Simulation summary

Within DFT-PBEsol, TaIrCoAl intermetallic (P4mm, tetragonal) is found to have an elastic Debye temperature of 401.2 K. BaGeF4 (Amm2, orthorhombic) was studied in WC, where its computed band gap equals 3.9 eV. Mg2SiTe4 (I-42m) was studied in GAM, where its mean electron mass equals 0.82 electron masses. Within DFT-HSE06, silver copper gallium oxide (AgCuGa2O4) (P-6m2, hexagonal) (at 1.5 GPa) (remark: without LO-TO splitting) is found to have a top optical phonon of 753 cm⁻¹.